Calculated properties

| crystal | space group | case | theory | remark | result |
|---|---|---|---|---|---|
| WMoAl10 | P312 | V_Al^{0} (site 4 of 5), 36-atom cell | DFT (PBE) | doubtful: the average over energy may be far from the value at the Fermi level itself, and can even change the other way | density of states within about 0.4 eV of the Fermi level 0.291 states/eV per atom |
| LiNbO3-type LiTaO3 | - | V_Ta^{0}, 40-atom cell | DFT (PBEsol) | - | net spin moment of the cell 5 μB; largest spin moment on one atom 0.638 μB |
| SnSi2S2O4 | P1 | - | PBE+D3 | - | volume 17.5 Å³/atom |
| SrCa2F6 | P-3m1 | - | HSE06@PBE | - | calculated band gap 9.25 eV |